Calculated properties

Crystal  Symmetry  Case  Method  DOS within ~0.2 eV of EF [states/eV per atom]  Fermi-surface average of vF [10⁵ m/s]  Energy relative to the unstrained structure [meV/atom]  Uniaxial stress (tension positive) [GPa]
L12 Ni3Sn  Pm-3m, cubic  uniaxial strain ∥ [001]: -0.8%  SCAN+rVV10  0.650  1.523  0.334  -1.196